Formula, Symmetry, Case, Method, Remark, Result
ZnPtSr(100) surface, P4/nmm, 4.3 Å thick layer, PET-MAD-S 1.6 (machine-learned potential), -, surface formation energy 0.79 J m-2
MgCaLi2Cl6, R3, "Sb_Mg, 1 in every 4 substituted", GGA-PBEsol, -, net magnetic moment of the simulation cell (spin only) 1 μ_B; highest spin magnetic moment among all atomic sites 0.400 μ_B
VZnO3(010) surface, Cmcm, 20.3 Å thick layer, PET-OMat-S (machine-learned potential), -, surface formation energy 0.66 J m-2
Cd4Se3Te, R3m, "(11-20) surface, 4.4 Å film", GGA-PBEsol, -, calculated band gap Eg 1.90 eV
YRh2As2, P4/nmm, "(100) surface, 8.3 Å film", HSE, doubtful: it includes the strain energy of another functional's geometry, surface formation energy 1.02 J m-2
YTeO, Cmce, -, HSE, -, electronic DOS in a window of about ±0.4 eV centered on the Fermi energy 0.144 states/eV per atom
ordered Zn0.5Hg0.5S0.25Se0.75, Cm, -, r²SCAN, -, volume 25.1 Å3/atom
Al2GaP3, P3m1, "neutral V_P (next to 1 Al and 3 Ga), 24-atom supercell", HSE06+D3(BJ), "doubtful: the k-mesh, or the interpolation on it, may be too coarse", calculated largest spacing between adjacent energy levels near the Fermi level 0.424 eV; net magnetic moment of the simulation cell (spin only) 0.500 μ_B; highest spin magnetic moment among all atomic sites 0.059 μ_B
Al4In3P2As5, Cm, -, MACE-MPA-0 (machine-learned potential), -, Debye temperature from elastic constants 299.2 K
Ga2RuCa, Pnma, -, MACE-MPA-0 (machine-learned potential), -, E_f -0.46 eV atom⁻¹
AgCoY2, P4/mmm, "Ni_Co, 1 in every 8 substituted", r²SCAN, doubtful: it includes the strain energy of another functional's geometry, energy of substitution -0.24 eV
Nb3Si2, P4/mbm, -, optB86b-vdW, -, electronic DOS in a window of about ±0.4 eV centered on the Fermi energy 0.598 states/eV per atom
InAg3Ca(100) surface, I4mm, 4.1 Å thick layer, N12, -, calculated band gap Eg 0.00 eV
V2Nb4C3(10-10) surface, P31m, 18.2 Å thick layer, r2SCAN+rVV10, -, surface formation energy 3.48 J m-2
TiRuFeGe, F-43m, "(110) surface, 6.2 Å film", r2SCAN+rVV10, doubtful, highest spin magnetic moment among all atomic sites 2.459 μ_B
Ag5Au7, C2/m, -, GGA-PBEsol, without LO-TO splitting, ω_max(Γ) 169 cm⁻¹